DFT results

Formula & Symmetry & System & Functional & E$_{mix}$ [meV atom⁻¹] & Interaction parameter of mixing Ω$_{mix}$ [eV per shared site] & net spin magnetic moment per atom [μB/atom] & Density ρ [g/cc] & Relative volume of mixing ΔV$_{mix}$/V$_{Vegard}$ [%] \\
\hline
BaCr$_{0.75}$Co$_{0.25}$P$_{2}$O$_{7}$ & P-1 & random-alloy phase & r2SCAN+U & 1.5 & 0.087 & 0.00 & 4.17 & 0.2 \\